1. amorphous MoO3 slab with a surface OH density of 4.1 per nm², modeling the native oxide on molybdenum, reaction BuPO3H2 → O2P(OH)Bu* + H* (by O-H scission; BuPO3H2 = butylphosphonic acid), 1.46 nm² cell, gas at 10 Pa: transition-state theory on optB88-vdW//r²SCAN+rVV10 (remark: r2SCAN+rVV10 missed its lab check on sticking probabilities; a higher saddle may lie on the way; no saddle was found; one patch of a glass that a learned potential made; the path is probably at a poor site; the product can fall back, so it assumes a further step that takes 1 s) log10 of the net rate per site in s⁻¹ at 150 °C, ignoring competing reactions -5.4, log10 of the net rate per site in s⁻¹ at 250 °C, ignoring competing reactions -4.5, log10 of the net rate per site in s⁻¹ at 350 °C, ignoring competing reactions -5.2, log10 of the net rate per site in s⁻¹ at 450 °C, ignoring competing reactions -6.8
2. a-Al2O3/a-InGaZnO4 interface with a nearby oxygen vacancy, 0.2 Å into the amorphous InGaZnO4 from interface 1, total charge +1, reaction: H in the O vacancy → the vacancy + H on a nearby anion: HISS + transition-state theory with a kT/h prefactor (remark: one path at one site in one model; not checked against measurements) base-10 logarithm of the zero-point-corrected forward rate in s⁻¹ at 125 °C -11.9, base-10 logarithm of the zero-point-corrected forward rate in s⁻¹ at 400 °C -1.5
3. added zinc atom in amorphous SiOₓ at x = 1.75, charge 0, mean over cells' lowest sites: DFT (r2SCAN) (remark: the glass is a bond-switching model) total magnetic moment 0 μB
4. B2 LaAg: DFT (r2SCAN) (remark: the lattice has imaginary phonons at 295 K in one or more functionals) a 3.817 Å [measured: a = 3.79 Å (CsCl type)]
5. amorphous phase of In-Ga-Zn-O with 4:2:3 cation stoichiometry, O atom (neighbours Ga at 1.82 Å (which has 3 O), Zn at 1.93 Å (4 O), Zn at 1.93 Å (4 O); 2.76 Å from the defect) at an O vacancy (charge +1; the missing O was bonded to 1 In, 1 Ga and 1 Zn; nearest metals Ga at 1.7 Å, In at 2.3 Å, Zn at 2.4 Å, In at 2.9 Å and Zn at 3.2 Å): HSE06 on r²SCAN geometries (remark: a learned potential made the glass; it may ionize in a larger cell; this form is never the stable one in HSE06) l = 0 component of the spin population in the atom's PAW augmentation sphere 0.008 electrons, spin-up minus spin-down p occupancy of the atom's PAW sphere 0.044 electrons
6. Cu (Fm-3m, cubic), under a constant hydrostatic pressure of 4 GPa, in tension along [111], other stresses relaxed, stress and strain counted from the hydrostatic state: DFT (r2SCAN) minimum eigenvalue of the acoustic tensor at 10% tensile strain 3.8 GPa
7. amorphous Si3N4 with 4.3×10¹⁴ cm⁻² NH2 and 4.3×10¹⁴ cm⁻² NH, full inhibitor layer of hexanethiol (bound by HexSH → C6H13S* + H*, opening a bond of the surface), 1.16 nm² cell, 2.6 molecules per nm²: optB88-vdW//r²SCAN+rVV10 (remark: r2SCAN+rVV10 missed its lab check on layers' densities and losses; one patch of a glass that a learned potential made; sensitive to the site; the slab has a lower form; this layer may not form) mean reaction energy per molecule -1.26 eV, ΔE_r of re-attaching the weakest-held molecule -0.84 eV
8. amorphous SiO2 with 4.1 OH per nm², reaction O-H* + SiMe3Cl → O-SiMe3* + HCl (SiMe3Cl = chlorotrimethylsilane), 1.45 nm² cell, gas at 10 Pa: transition-state theory on ωB97M-V//r²SCAN+rVV10 (remark: r2SCAN+rVV10 missed its lab check on sticking probabilities; one patch of a glass that a learned potential made; the slab has a lower form) log10 of the net rate per site in s⁻¹ at 150 °C, ignoring competing reactions -8.4, log10 of the net rate per site in s⁻¹ at 250 °C, ignoring competing reactions -6.9, log10 of the net rate per site in s⁻¹ at 350 °C, ignoring competing reactions -5.9, log10 of the net rate per site in s⁻¹ at 450 °C, ignoring competing reactions -5.2